First-principles data

r2SCAN+rVV10 gives TlPb2AcBr8 (space group P2/m) a mean atomic volume of 38.3 Å3/atom.
r2SCAN meta-GGA predicts that NiCuAu2 (space group Cmmm) has a C11 of 198 GPa, a C12 of 159 GPa, a C13 of 147 GPa, a C22 of 180 GPa, a C23 of 158 GPa and a C33 of 202 GPa.
HSE06 hybrid DFT predicts that MgSn5Te6 (space group C2/m) has a calculated VBM–CBM gap of 0.38 eV.
r2SCAN meta-GGA predicts that CoPd2Pt6 (space group P-6m2) has a Bader volume averaged over Co sites of 10.4 Å3, a Bader volume averaged over Pd sites of 14.2 Å3 and a Bader volume averaged over Pt sites of 16.0 Å3.